Computed values

tetragonal NbAl3 (space group I4/mmm, No. 139), N at a vacancy trap on the Nb sublattice, N next to 5 Al / PBEsol on rescaled r2SCAN geometries (remark: not checked against measurements) / binding energy E_b between the vacancy and the N interstitial (zero-point vibrations omitted, positive if binding is favourable) 1.20 eV / N–vacancy binding energy (relative to interstitial N, positive for attraction, with r2SCAN ZPE correction) 1.20 eV